Simulation summary

DFT (LDA) gives Hf<sub>2</sub>GeS<sub>4</sub>Se<sub>2</sub> (Cm) (remark: doubtful: the gap is so narrow that the bands may be inverted) an electron effective mass of 0.74 m_e.
MACE-MPA-0 (machine-learned potential) predicts that V<sub>2</sub>MoCr (Fm-3m) (+1.5% uniaxial strain along [110], other dimensions held) has an E(ε) − E(0) of 3.084 meV atom⁻¹ and a stress along the uniaxial loading direction (positive for tension) of 4.826 GPa.